Calculated properties

amorphous phase of In-Ga-Zn-O with 2:3:1 cation stoichiometry, O atom (neighbours Ga at 1.82 Å (which has 4 O), Ga at 1.91 Å (5 O), In at 2.17 Å (6 O)), sample 6, generated by quenching, no defect introduced, smeared by 1 eV, energy axis anchored to the peak position measured for ZnO
functional: r2SCAN with a full core hole
remark: not checked against measurements; a learned potential made the glass
oxygen K-edge photoabsorption cross section at peak 1 of 2: 1.03 Mb
O K-edge absorption cross section at the 2nd of 2 peaks: 1.06 Mb

a-InGaO (In:Ga = 3:1), O atom (neighbours In at 2.12 Å (which has 6 O), In at 2.17 Å (6 O), In at 2.20 Å (5 O), In at 2.24 Å (7 O)), sample 6, generated by quenching, no defect introduced, smeared by 1 eV, energy axis anchored to the peak position measured for ZnO
functional: LAK with a full core hole on r2SCAN geometries
remark: not checked against measurements; a learned potential made the glass
oxygen K-edge photoabsorption cross section at peak 1 of 3: 1.18 Mb
O K-edge absorption cross section at the 2nd of 3 peaks: 0.90 Mb
maximum cross-section of the 3rd of 3 peaks in the O K-edge absorption spectrum: 0.73 Mb

amorphous phase of In-Ga-Zn-O with 2:1:2 cation stoichiometry, O atom (neighbours Zn at 1.90 Å (which has 4 O), In at 2.04 Å (6 O), In at 2.08 Å (5 O)), sample 5, generated by quenching, no defect introduced, smeared by 1 eV, energy axis anchored to the peak position measured for ZnO
functional: LAK with a full core hole on r2SCAN geometries
remark: not checked against measurements; a learned potential made the glass
oxygen K-edge photoabsorption cross section at peak 1 of 3: 0.95 Mb
O K-edge absorption cross section at the 2nd of 3 peaks: 0.81 Mb
maximum cross-section of the 3rd of 3 peaks in the O K-edge absorption spectrum: 0.61 Mb

a-InZnO (In:Zn = 2:1), O atom (neighbours In at 2.06 Å (which has 5 O), In at 2.17 Å (6 O), In at 2.25 Å (6 O), In at 2.30 Å (5 O)), sample 7, generated by quenching, no defect introduced, smeared by 1 eV, energy axis anchored to the peak position measured for ZnO
functional: LAK with a full core hole on r2SCAN geometries
remark: not checked against measurements; a learned potential made the glass
oxygen K-edge photoabsorption cross section at peak 1 of 4: 1.25 Mb
O K-edge absorption cross section at the 2nd of 4 peaks: 0.61 Mb
maximum cross-section of the 3rd of 4 peaks in the O K-edge absorption spectrum: 0.54 Mb
σ_abs at the 4th of 4 O K-edge maxima: 0.42 Mb

amorphous phase of In-Ga-Zn-O with 10:1:1 cation stoichiometry, O atom (neighbours Ga at 1.91 Å (which has 5 O), In at 2.07 Å (5 O), In at 2.25 Å (6 O)), sample 6, generated by quenching, no defect introduced, smeared by 1 eV, energy axis anchored to the peak position measured for ZnO
functional: r2SCAN with a full core hole
remark: not checked against measurements; a learned potential made the glass
oxygen K-edge photoabsorption cross section at peak 1 of 3: 1.06 Mb
O K-edge absorption cross section at the 2nd of 3 peaks: 0.71 Mb
maximum cross-section of the 3rd of 3 peaks in the O K-edge absorption spectrum: 0.53 Mb

a-InGaO (In:Ga = 1:2), O atom (neighbours Ga at 1.89 Å (which has 5 O), Ga at 1.91 Å (5 O), In at 2.20 Å (6 O)), sample 3, generated by quenching, no defect introduced, smeared by 1 eV, energy axis anchored to the peak position measured for ZnO
functional: r2SCAN with half a core hole
remark: not checked against measurements; a learned potential made the glass
oxygen K-edge photoabsorption cross section at peak 1 of 4: 1.22 Mb
O K-edge absorption cross section at the 2nd of 4 peaks: 1.03 Mb
maximum cross-section of the 3rd of 4 peaks in the O K-edge absorption spectrum: 0.82 Mb
σ_abs at the 4th of 4 O K-edge maxima: 0.57 Mb

a-InZnO (In:Zn = 5:1), O atom (neighbours In at 2.11 Å (which has 5 O), In at 2.12 Å (5 O), In at 2.23 Å (6 O), In at 2.27 Å (6 O); 3.8 Å from the defect) at an O vacancy (charge +2; the missing O was bonded to 3 In; nearest metals In at 1.9 Å, In at 2.1 Å, In at 3.0 Å, In at 3.6 Å and In at 3.7 Å), 1 eV smearing, energy calibration from the experimental ZnO peak position
functional: r2SCAN with a full core hole
remark: not checked against measurements; a learned potential made the glass; includes a lasting rearrangement of the glass
oxygen K-edge photoabsorption cross section at peak 1 of 3: 1.07 Mb
O K-edge absorption cross section at the 2nd of 3 peaks: 0.73 Mb
maximum cross-section of the 3rd of 3 peaks in the O K-edge absorption spectrum: 0.43 Mb

a-InGaO (In:Ga = 1:5), O atom (neighbours Ga at 1.84 Å (which has 4 O), Ga at 1.89 Å (4 O), Ga at 1.95 Å (5 O); 2.71 Å from the defect) at an O vacancy (charge 0; the missing O was bonded to 3 Ga; nearest metals Ga at 1.5 Å, Ga at 1.8 Å, Ga at 2.4 Å, Ga at 2.9 Å and In at 3.6 Å), 1 eV smearing, energy calibration from the experimental ZnO peak position
functional: r2SCAN with a full core hole
remark: not checked against measurements; a learned potential made the glass
X-ray absorption cross section at the single peak of the oxygen K edge: 1.59 Mb

InGaZnO4 (amorphous, quench rate = 3 K/ps), O atom (of a hydroxyl; neighbours Ga at 1.84 Å (which has 4 O), Zn at 2.02 Å (5 O); H at 0.983 Å; 0.98 Å from the defect) at interstitial H (charge +1; as a hydroxyl; nearest metals Ga at 2.4 Å, Zn at 2.5 Å, In at 2.9 Å, Zn at 3.0 Å and Ga at 3.3 Å), 1 eV smearing, energy calibration from the experimental ZnO peak position
functional: r2SCAN with half a core hole
remark: not checked against measurements; a learned potential made the glass
oxygen K-edge photoabsorption cross section at peak 1 of 4: 1.06 Mb
O K-edge absorption cross section at the 2nd of 4 peaks: 1.08 Mb
maximum cross-section of the 3rd of 4 peaks in the O K-edge absorption spectrum: 1.09 Mb
σ_abs at the 4th of 4 O K-edge maxima: 0.71 Mb

amorphous phase of In-Ga-Zn-O with 2:2:1 cation stoichiometry, O atom (neighbours Ga at 1.79 Å (which has 4 O), In at 2.16 Å (5 O), In at 2.21 Å (5 O)), sample 5, generated by quenching, no defect introduced, smeared by 1 eV, energy axis anchored to the peak position measured for ZnO
functional: LAK with a full core hole on r2SCAN geometries
remark: not checked against measurements; a learned potential made the glass
oxygen K-edge photoabsorption cross section at peak 1 of 3: 0.78 Mb
O K-edge absorption cross section at the 2nd of 3 peaks: 1.11 Mb
maximum cross-section of the 3rd of 3 peaks in the O K-edge absorption spectrum: 0.65 Mb

amorphous In-Zn oxide (In:Zn = 1:1), O atom (neighbours In at 2.07 Å (which has 5 O), In at 2.21 Å (6 O), In at 2.26 Å (6 O), In at 2.51 Å (5 O); 2.67 Å from the defect) at an O vacancy (charge 0; the missing O was bonded to 4 In; nearest metals In at 1.4 Å, In at 2.0 Å, In at 2.4 Å, In at 2.5 Å and Zn at 3.3 Å), 1 eV broadening, energy scale calibrated to ZnO's measured peak
functional: LAK with a full core hole on r2SCAN geometries
remark: not checked against measurements; a learned potential made the glass
oxygen K-edge photoabsorption cross section at peak 1 of 4: 0.78 Mb
O K-edge absorption cross section at the 2nd of 4 peaks: 0.74 Mb
maximum cross-section of the 3rd of 4 peaks in the O K-edge absorption spectrum: 0.74 Mb
σ_abs at the 4th of 4 O K-edge maxima: 0.38 Mb

a-GaZnO (Ga:Zn = 5:1), O atom (neighbours Ga at 1.95 Å (which has 5 O), Ga at 1.97 Å (5 O), Ga at 2.09 Å (5 O), Zn at 2.21 Å (5 O)), sample 1, generated by quenching, no defect introduced, smeared by 1 eV, energy axis anchored to the peak position measured for ZnO
functional: LAK with a full core hole on r2SCAN geometries
remark: not checked against measurements; a learned potential made the glass
oxygen K-edge photoabsorption cross section at peak 1 of 3: 1.10 Mb
O K-edge absorption cross section at the 2nd of 3 peaks: 0.81 Mb
maximum cross-section of the 3rd of 3 peaks in the O K-edge absorption spectrum: 0.68 Mb

amorphous phase of In-Ga-Zn-O with 3:1:2 cation stoichiometry, O atom (neighbours Ga at 1.90 Å (which has 5 O), Zn at 1.99 Å (4 O), Zn at 2.08 Å (5 O), In at 2.48 Å (6 O)), sample 5, generated by quenching, no defect introduced, smeared by 1 eV, energy axis anchored to the peak position measured for ZnO
functional: LAK with a full core hole on r2SCAN geometries
remark: not checked against measurements; a learned potential made the glass
oxygen K-edge photoabsorption cross section at peak 1 of 2: 1.28 Mb
O K-edge absorption cross section at the 2nd of 2 peaks: 0.72 Mb

amorphous phase of In-Ga-Zn-O with 5:1:3 cation stoichiometry, O atom (neighbours Zn at 1.98 Å (which has 4 O), In at 2.10 Å (5 O), In at 2.26 Å (5 O), In at 2.28 Å (5 O)), sample 5, generated by quenching, no defect introduced, smeared by 1 eV, energy axis anchored to the peak position measured for ZnO
functional: r2SCAN with half a core hole
remark: not checked against measurements; a learned potential made the glass
oxygen K-edge photoabsorption cross section at peak 1 of 2: 1.26 Mb
O K-edge absorption cross section at the 2nd of 2 peaks: 0.85 Mb

amorphous phase of In-Ga-Zn-O with 1:4:1 cation stoichiometry, O atom (of a hydroxyl; neighbours Ga at 1.85 Å (which has 4 O), In at 2.11 Å (5 O); H at 1.020 Å; 1.02 Å from the defect) at interstitial H (charge +1; as a hydroxyl; nearest metals In at 2.4 Å, Ga at 2.5 Å, Ga at 2.6 Å, Ga at 2.8 Å and Ga at 3.0 Å), 1 eV smearing, energy calibration from the experimental ZnO peak position
functional: r2SCAN with half a core hole
remark: not checked against measurements; a learned potential made the glass
oxygen K-edge photoabsorption cross section at peak 1 of 3: 0.92 Mb
O K-edge absorption cross section at the 2nd of 3 peaks: 1.42 Mb
maximum cross-section of the 3rd of 3 peaks in the O K-edge absorption spectrum: 0.99 Mb

amorphous phase of In-Ga-Zn-O with 1:2:1 cation stoichiometry, O atom (neighbours Ga at 1.82 Å (which has 4 O), Ga at 1.88 Å (4 O), In at 2.15 Å (5 O)), sample 7, generated by quenching, no defect introduced, smeared by 1 eV, energy axis anchored to the peak position measured for ZnO
functional: r2SCAN with half a core hole
remark: not checked against measurements; a learned potential made the glass
oxygen K-edge photoabsorption cross section at peak 1 of 4: 0.98 Mb
O K-edge absorption cross section at the 2nd of 4 peaks: 0.97 Mb
maximum cross-section of the 3rd of 4 peaks in the O K-edge absorption spectrum: 0.96 Mb
σ_abs at the 4th of 4 O K-edge maxima: 0.46 Mb

a-InGaO (In:Ga = 2:1), O atom (neighbours Ga at 1.86 Å (which has 4 O), Ga at 1.88 Å (4 O), In at 2.08 Å (5 O); 1.87 Å from the defect) at an O vacancy (charge +2; the missing O was bonded to 3 In and 1 Ga; nearest metals Ga at 2.1 Å, In at 2.4 Å, In at 2.6 Å, Ga at 3.2 Å and In at 3.3 Å), 1 eV smearing, energy calibration from the experimental ZnO peak position
functional: LAK with a full core hole on r2SCAN geometries
remark: not checked against measurements; a learned potential made the glass
oxygen K-edge photoabsorption cross section at peak 1 of 2: 1.21 Mb
O K-edge absorption cross section at the 2nd of 2 peaks: 0.49 Mb

a-InZnO (In:Zn = 1:5), O atom (neighbours Zn at 2.02 Å (which has 4 O), Zn at 2.06 Å (4 O), Zn at 2.07 Å (4 O), Zn at 2.11 Å (4 O), Zn at 2.16 Å (5 O)), sample 5, generated by quenching, no defect introduced, smeared by 1 eV, energy axis anchored to the peak position measured for ZnO
functional: LAK with a full core hole on r2SCAN geometries
remark: not checked against measurements; a learned potential made the glass
oxygen K-edge photoabsorption cross section at peak 1 of 2: 1.33 Mb
O K-edge absorption cross section at the 2nd of 2 peaks: 0.39 Mb

amorphous phase of In-Ga-Zn-O with 1:3:6 cation stoichiometry, O atom (neighbours Ga at 1.87 Å (which has 4 O), Zn at 2.01 Å (4 O), Zn at 2.06 Å (4 O), In at 2.15 Å (5 O)), sample 8, generated by quenching, no defect introduced, smeared by 1 eV, energy axis anchored to the peak position measured for ZnO
functional: r2SCAN with half a core hole
remark: not checked against measurements; a learned potential made the glass
oxygen K-edge photoabsorption cross section at peak 1 of 3: 1.41 Mb
O K-edge absorption cross section at the 2nd of 3 peaks: 0.90 Mb
maximum cross-section of the 3rd of 3 peaks in the O K-edge absorption spectrum: 0.50 Mb

a-GaZnO (Ga:Zn = 2:1), O atom (neighbours Ga at 1.85 Å (which has 5 O), Ga at 1.94 Å (5 O), Ga at 1.97 Å (5 O)), sample 2, generated by quenching, no defect introduced, smeared by 1 eV, energy axis anchored to the peak position measured for ZnO
functional: r2SCAN with half a core hole
remark: not checked against measurements; a learned potential made the glass
oxygen K-edge photoabsorption cross section at peak 1 of 3: 1.11 Mb
O K-edge absorption cross section at the 2nd of 3 peaks: 0.78 Mb
maximum cross-section of the 3rd of 3 peaks in the O K-edge absorption spectrum: 0.82 Mb

amorphous In-Ga-Zn oxide (In:Ga:Zn = 3:2:1), O atom (of a hydroxyl; neighbours Ga at 1.95 Å (which has 4 O), In at 2.20 Å (5 O), In at 2.35 Å (6 O); H at 0.990 Å; 0.99 Å from the defect) at interstitial H (charge +1; as a hydroxyl; nearest metals Ga at 2.4 Å, In at 2.5 Å, In at 2.8 Å, In at 2.9 Å and In at 3.0 Å), 1 eV broadening, energy scale calibrated to ZnO's measured peak
functional: r2SCAN with a full core hole
remark: not checked against measurements; a learned potential made the glass
X-ray absorption cross section at the single peak of the oxygen K edge: 1.40 Mb

amorphous phase of In-Ga-Zn-O with 2:1:3 cation stoichiometry, O atom (neighbours Ga at 1.78 Å (which has 4 O), Zn at 1.88 Å (4 O), Zn at 1.97 Å (4 O)), sample 7, generated by quenching, no defect introduced, smeared by 1 eV, energy axis anchored to the peak position measured for ZnO
functional: LAK with a full core hole on r2SCAN geometries
remark: not checked against measurements; a learned potential made the glass
oxygen K-edge photoabsorption cross section at peak 1 of 2: 1.08 Mb
O K-edge absorption cross section at the 2nd of 2 peaks: 0.84 Mb

a-InZnO (In:Zn = 1:2), O atom (neighbours Zn at 1.92 Å (which has 4 O), Zn at 1.95 Å (4 O), In at 2.09 Å (6 O); 3.96 Å from the defect) at an O vacancy (charge 0; the missing O was bonded to 2 In and 2 Zn; nearest metals In at 1.5 Å, Zn at 1.9 Å, In at 2.6 Å, Zn at 3.0 Å and Zn at 3.0 Å), 1 eV smearing, energy calibration from the experimental ZnO peak position
functional: LAK with a full core hole on r2SCAN geometries
remark: not checked against measurements; a learned potential made the glass
oxygen K-edge photoabsorption cross section at peak 1 of 3: 0.91 Mb
O K-edge absorption cross section at the 2nd of 3 peaks: 0.66 Mb
maximum cross-section of the 3rd of 3 peaks in the O K-edge absorption spectrum: 0.46 Mb

amorphous phase of In-Ga-Zn-O with 3:1:1 cation stoichiometry, O atom (neighbours Zn at 2.05 Å (which has 4 O), Zn at 2.08 Å (4 O), In at 2.10 Å (5 O), In at 2.16 Å (4 O); 2.46 Å from the defect) at an O vacancy (charge +2; the missing O was bonded to 3 In and 1 Zn; nearest metals In at 2.5 Å, In at 2.6 Å, Zn at 2.7 Å, In at 2.9 Å and In at 3.4 Å), 1 eV smearing, energy calibration from the experimental ZnO peak position
functional: r2SCAN with a full core hole
remark: not checked against measurements; a learned potential made the glass
oxygen K-edge photoabsorption cross section at peak 1 of 3: 1.18 Mb
O K-edge absorption cross section at the 2nd of 3 peaks: 0.78 Mb
maximum cross-section of the 3rd of 3 peaks in the O K-edge absorption spectrum: 0.57 Mb

a-GaZnO (Ga:Zn = 1:2), O atom (neighbours Ga at 1.83 Å (which has 4 O), Ga at 1.99 Å (5 O), Zn at 2.05 Å (4 O), Zn at 2.43 Å (5 O)), sample 6, generated by quenching, no defect introduced, smeared by 1 eV, energy axis anchored to the peak position measured for ZnO
functional: r2SCAN with half a core hole
remark: not checked against measurements; a learned potential made the glass
oxygen K-edge photoabsorption cross section at peak 1 of 2: 1.15 Mb
O K-edge absorption cross section at the 2nd of 2 peaks: 0.75 Mb

amorphous phase of In-Ga-Zn-O with 2:1:1 cation stoichiometry, O atom (neighbours Ga at 1.80 Å (which has 4 O), In at 2.05 Å (6 O), In at 2.16 Å (6 O); 2.2 Å from the defect) at an O vacancy (charge +2; the missing O was bonded to 1 In and 2 Ga; nearest metals Ga at 2.3 Å, In at 2.5 Å, Ga at 2.6 Å, In at 3.1 Å and In at 3.6 Å), 1 eV smearing, energy calibration from the experimental ZnO peak position
functional: LAK with a full core hole on r2SCAN geometries
remark: not checked against measurements; a learned potential made the glass
oxygen K-edge photoabsorption cross section at peak 1 of 2: 1.04 Mb
O K-edge absorption cross section at the 2nd of 2 peaks: 0.36 Mb

a-GaZnO (Ga:Zn = 1:1), O atom (neighbours Ga at 1.88 Å (which has 4 O), Ga at 1.89 Å (4 O), Zn at 1.92 Å (4 O)), sample 6, generated by quenching, no defect introduced, smeared by 1 eV, energy axis anchored to the peak position measured for ZnO
functional: r2SCAN with half a core hole
remark: not checked against measurements; a learned potential made the glass
oxygen K-edge photoabsorption cross section at peak 1 of 3: 1.11 Mb
O K-edge absorption cross section at the 2nd of 3 peaks: 1.24 Mb
maximum cross-section of the 3rd of 3 peaks in the O K-edge absorption spectrum: 0.76 Mb

amorphous Ga-Zn oxide (Ga:Zn = 1:5), O atom (neighbours Ga at 1.89 Å (which has 4 O), Zn at 1.92 Å (3 O), Zn at 2.15 Å (4 O), Zn at 2.25 Å (5 O)), defect-free, quenched sample 3, 1 eV broadening, energy scale calibrated to ZnO's measured peak
functional: r2SCAN with a full core hole
remark: not checked against measurements; a learned potential made the glass
X-ray absorption cross section at the single peak of the oxygen K edge: 1.19 Mb

a-InZnO (In:Zn = 1:3), O atom (neighbours Zn at 1.94 Å (which has 4 O), Zn at 1.95 Å (4 O), Zn at 1.98 Å (4 O), Zn at 2.10 Å (4 O)), sample 6, generated by quenching, no defect introduced, smeared by 1 eV, energy axis anchored to the peak position measured for ZnO
functional: LAK with a full core hole on r2SCAN geometries
remark: not checked against measurements; a learned potential made the glass
oxygen K-edge photoabsorption cross section at peak 1 of 2: 0.89 Mb
O K-edge absorption cross section at the 2nd of 2 peaks: 1.02 Mb

amorphous phase of In-Ga-Zn-O with 5:1:6 cation stoichiometry, O atom (neighbours In at 2.02 Å (which has 5 O), In at 2.08 Å (5 O), In at 2.17 Å (6 O), In at 2.58 Å (6 O)), sample 6, generated by quenching, no defect introduced, smeared by 1 eV, energy axis anchored to the peak position measured for ZnO
functional: r2SCAN with half a core hole
remark: not checked against measurements; a learned potential made the glass
oxygen K-edge photoabsorption cross section at peak 1 of 2: 0.91 Mb
O K-edge absorption cross section at the 2nd of 2 peaks: 1.01 Mb